DFT results

Calculations on a B atom (in B2H6; bonded to 4 H) of reacted B2H6 (rearranged) on clean (10-10)-oriented GaN surface (adsorbed at an areal density of 1.01/nm²) with r2SCAN+rVV10 (remark: other products may be lower) yield a d_min(B–H) of 1.19 Å, a B-H bond length (max) of 1.28 Å and a Δz above the uppermost heavy atom of the adsorbate-free surface of 2.3 Å.